r²SCAN molecular dynamics run on m-HfO2(001), bare and reconstructed, then with O replaced by 2 F at 0.9 per nm², recoil ejection of Hf from the surface, out-of-plane outward kick to Hf, recoil energy 18.36 eV, surface bonds 5 Hf-O and 1 Hf-F, 1.20 Å below the highest atom, 1.06 nm² cell, T 0 K, one MD run finished: ΔE_pot(t = 13.32 fs) = 1.87 eV, ΔE_pot(t = 24.37 fs) = 3.73 eV, ΔE_pot(t = 38.99 fs) = 5.51 eV, ΔE_pot(t = 52.48 fs) = 7.18 eV, ΔE_pot(t = 70.02 fs) = 9.39 eV, ΔE_pot(t = 89.62 fs) = 10.84 eV